DFT results

Crystal; Symmetry; Functional; Result
Ag₄CuI₄Br; I4̄, tetragonal; r²SCAN+rVV10; average volume per atom 31.8 Å³/atom
Ca3AsCl3; Pm-3m; DFT-HSE06; calculated E_gap 2.72 eV